Computed values

(111) Cs$_2$MnBr$_6$ surface [No. 225], 12.2 Å thick layer; PET-OMat-S (machine-learned potential); surface formation energy: 0.0 J m-2
AgSn5Sb4 [I4/mmm], (100) surface, 9.0 Å film; PET-MAD-S 1.6 (machine-learned potential); surface formation energy: 0.4 J m-2
(11$\bar{2}$0) ordered Hf$_{0.5}$Zr$_{0.5}$NbN$_2$ surface [No. 156], 4.6 Å thick layer; hybrid DFT (HSE06) (remark: doubtful: it includes the strain energy of another functional's geometry); surface formation energy: 2.5 J m-2
CaPdAlSi$_2$ [No. 119]; DFT-PBEsol; elastic constant C$_{33}$: 214.9 GPa; elastic constant C$_{44}$: 64.20 GPa; ν$_H$: 0.269; v$_L$ (polycrystal): 6.320 km s⁻¹; transverse elastic wave velocity in the polycrystal: 3.555 km s⁻¹; Debye temperature (elastic): 456.0 K
Zr$_2$PdAl$_3$ [No. 194], Au dopant on a Pd site (AuPd), site fraction 1/6; mBEEF; DOS near E$_F$ (about ±0.4 eV): 0.812 states/eV per atom
(010) NiAu$_5$Cu$_6$ surface [No. 65], 17.5 Å thick layer; DFT-PBEsol; electron work function: 5.0 eV
Ga3AlP2As2 [Pm], neutral Li interstitial, 32-atom cell; mTASK; calculated widest DOS gap near the Fermi level E$_F$: 2.232 eV; calculated energy gap between occupied and unoccupied states: 0.000 eV
Cu$_5$Al$_2$Si [No. 139]; DFT (LDA); DOS near E$_F$ (about ±0.2 eV): 0.274 states/eV per atom